Computed values

Within r2SCAN+rVV10, rhombohedral Sc₂GeTe₄ (R3̄m) is found to have a shear elastic modulus of 21 GPa and an elastic modulus (E) of 53 GPa.